Simulation summary

2D NbOI2 (monolayer, NbOI2 prototype), at +2% strain along the metal-oxygen chain axis with the other axis held, relaxed from a polar start
functional: r2SCAN
remark: not checked against measurements
lattice constant along the metal-oxygen chain axis: 3.994 Å
lattice constant along the halogen-bridged axis: 7.550 Å
thickness from atomic positions (z_max − z_min): 4.58 Å
metal dimerization (long minus short metal-metal distance across the halogen bridges): 1.272 Å
in-plane polarization P_2D: 185 pC/m
Z_eff per metal atom over its polar displacement: 8.6 e

amorphous gallium zinc oxide with an atomic Ga:Zn ratio of 1:1, O vacancy holding two H (charge +1; as two H on metals; the missing O was bonded to 2 Ga and 1 Zn; nearest metals Ga at 2.0 Å, Zn at 2.0 Å, Ga at 2.4 Å, Zn at 3.1 Å and Ga at 3.2 Å)
functional: LAK on r²SCAN geometries
remark: not checked against measurements; a learned potential made the glass; the structure isn't a minimum in HSE06; this form is never the stable one in HSE06
overall ESR hyperfine broadening from In, Ga and H nuclei (standard deviation σ): 14.0 mT
rms EPR linewidth ΔB_rms (whole pattern, In, Ga and H hyperfine structure, top-contributing nucleus left out): 8.9 mT
normalized participation ratio of the spin density (~160-atom cell): 0.049

bare Si(100), with buckled dimers (p(2×2)), surface Si atom (bonded to 3 Si, and to Cl of the adsorbate; 0.3 Å below the adsorbate-free surface's top heavy atom) beside the adsorbed product of the step MoO2Cl2 → MoO2Cl* + Cl*, coverage 0.85 per nm²
functional: HSE06 ΔSCF on r²SCAN+rVV10 geometries
remark: its lab check passed, but had no case like this; the product may have lower forms; less sure, as electrons probably drifted into a level that the hole pulls down
Si 2p3/2 core-electron binding energy (CEBE) from the adsorbate-free substrate's vacuum level on a scale anchored to one measured line: 105.16 eV
binding energy offset of the silicon 2p3/2 photoemission peak from the substrate's own peak: 0.87 eV

methyl-functionalized amorphous SiO2 (model of SiOCH) with 2.8 Si-CH3/nm² and 1.4 OH/nm², reaction O-[C3H9Si]* + SiH2I2 → O-SiH2I* + [C3H9Si]I at a full inhibitor layer of (dimethylamino)trimethylsilane (bound by SiMe3(NMe2) + H* → SiC3H9* + C2H7N; 0.7 per nm²), 1.45 nm² cell, gas at 10 Pa
functional: transition-state theory on HSE06-D3(BJ)//r²SCAN+rVV10
remark: not checked against measurements; one patch of a glass that a learned potential made; the slab may have a lower form; with estimated vibrations
log10 of the forward rate constant from the adsorbed state (s⁻¹) at 400 °C: -5.9

anatase TiO2 with 4 Ti replaced by Hf in a supercell of 8 formula units, one quasi-random cell, stress-free, space group P21, the ideal anatase cell's axes a ≤ b, single domain at 0 K and fixed strain
functional: r²SCAN+rVV10 with PBEsol's Born charges and ε∞
remark: this method missed its lab check; seems to include a switch that may be irreversible; the cell is polar, so this may be a frozen ferroelectric's response
b-axis relative permittivity between −1 and +1 MV/cm: 82.9
induced polarization along b at 1 MV/cm (stiffer sense): 3.52 μC cm⁻²
energy storage density at 1 MV/cm along b, in the stiffer direction: 1.59 J/cm³
electric-field-induced polarisation under 1 MV/cm in the more polarisable sense of the b axis: 10.99 μC cm⁻²
stored energy density ∫E dP from 0 to 1 MV/cm along b, on the softer side of the P–E curve: 2.25 J/cm³

cubic trimolybdenum silicide (Mo3Si) (space group Pm-3n), copper-on-molybdenum substitution
functional: RPBE
remark: not checked against measurements
formation energy above that of the most favorable Cu site, at the Mo-rich extreme where the formation energy of a native defect falls to zero: 2.63 eV
formation energy above that of the most favorable Cu site, at the Si-rich extreme where the formation energy of a native defect falls to zero: 0.00 eV
relative formation energy of Cu (most stable site = 0) at chemical potentials midway between the two limits: 0.89 eV

reaction Ru(MeCp)2(g) + 10/3 HCHO(g) → Ru(s) + 6 C2H2(g) + 10/3 CO(g) + 13/3 H2(g)
functional: CCSD(T) with measured sublimation enthalpies
ΔH_rxn(298 K): 12.69 eV

amorphous Al2O3 with 7.2 OH/nm², reaction acetone → C3H5O* + H* (as an enolate), 1.11 nm² cell
functional: r²SCAN+rVV10
remark: this method missed its lab check on barriers; a lower path may exist; one patch of a glass that a learned potential made; other bonds change too; the slab has a lower form
transition-state level, with the zero of energy at the separated reactants: -0.05 eV

2H-WS2 (P63/mmc) with Ta on 12.5% of the W sites (2.3×10²¹ cm⁻³), bulk layered crystal, periodic array of neutral dopants, at the undoped r2SCAN+rVV10 lattice, no spin-orbit coupling
functional: TASK on r²SCAN+rVV10 geometries
remark: the same calculation in HSE06 missed its lab check
calculated shift in bandgap energy from the undoped to the doped crystal (host-like band edges): -0.166 eV

amorphous InGaZnO4 of low density (5.24 g/cm³), In atom (bonded to 5 O; 2.24 Å from the defect) at an O vacancy (charge +2; the missing O was bonded to 1 In, 1 Ga and 1 Zn; nearest metals In at 2.2 Å, Zn at 2.7 Å, Ga at 2.8 Å, Zn at 3.0 Å and Zn at 3.2 Å)
functional: LAK on r²SCAN geometries
remark: such values missed their lab check, which had only other elements; a learned potential made the glass
¹¹⁵In quadrupolar coupling constant C_Q: 324 MHz

formation of RuH(OH)(CO)3 from Ru(CO)3 and H2O by gas-phase oxidative addition
functional: ωB97X-D3(BJ)
Hirshfeld partial charge on Ru in the reaction product: 0.29 e

cubic metallic rhodium (Rh) (space group Fm-3m), under a constant hydrostatic pressure of 4 GPa, in tension along [100], other stresses relaxed, stress and strain counted from the hydrostatic state
functional: r2SCAN
remark: run without spin, though a magnetic state lies lower at the highest stress; past the first instability in r2SCAN
volume change at 12.5% tensile strain: 5.7 %
volume change at 15% tensile strain: 6.8 %
volume change at 17.5% tensile strain: 7.7 %
volume change at 20% tensile strain: 8.8 %
volume change at 22.5% tensile strain: 10.0 %
volume change at 25% tensile strain: 11.3 %

m-ZrO2(-111) hydroxylated with 4.5 bridging OH nm⁻², reaction C4H10O3P* + H2O → BuPO3H2 + OH* at a full inhibitor layer of butylphosphonic acid (bound by BuPO3H2 + OH* → PC4H10O3* + H2O; 4.5 per nm²), 1.33 nm² cell, gas at 10 Pa
functional: transition-state theory on optB88-vdW//r²SCAN+rVV10
remark: r2SCAN+rVV10 missed its lab check on layers' densities and losses; a higher saddle may lie on the way; other bonds change too; the reference surface relaxed to a lower form
common logarithm of the net per-site reaction rate in s⁻¹ at 150 °C, competition from other reactions ignored: -13.5
common logarithm of the net per-site reaction rate in s⁻¹ at 250 °C, competition from other reactions ignored: -9.0
common logarithm of the net per-site reaction rate in s⁻¹ at 350 °C, competition from other reactions ignored: -6.0
common logarithm of the net per-site reaction rate in s⁻¹ at 450 °C, competition from other reactions ignored: -3.9

ZnTe (space group F-43m), interstitial N
functional: DD-RSH-CAM
dNN(N–Te) at q = +1: 1.94 Å
dNN(N–Zn) at q = 0: 1.94 Å
dNN(N–Zn) at q = -1: 1.88 Å
dNN(N–Zn) at q = -3: 1.94 Å

dissociation of adsorbed CHCHCCHCH into adsorbed CHCHCCHC and adsorbed H on the Si-terminated (021) surface of C49-TiSi2 (indexed with a < c < b)
functional: harmonic transition-state theory on optB88-vdW//rev-vdW-DF2
remark: the same calculation in rev-vdW-DF2 missed its lab check on barriers
base-10 logarithm of the forward reaction rate constant in s⁻¹ at 200 °C: 6.5
base-10 logarithm of the forward reaction rate constant in s⁻¹ at 300 °C: 7.7
base-10 logarithm of the forward reaction rate constant in s⁻¹ at 400 °C: 8.6
log10 of the reverse rate constant in s⁻¹ at 300 °C, per site at unit coverages: 9.1

gas-phase reaction AlH2Cp → AlH + CpH
functional: CCSD(T)//PBE0-D3(BJ)
remark: the same calculation in ωB97M-V missed its lab check on main-group barriers; a bond opens before this saddle, over an unknown barrier
activation enthalpy at 298 K (one step): 209.4 kJ/mol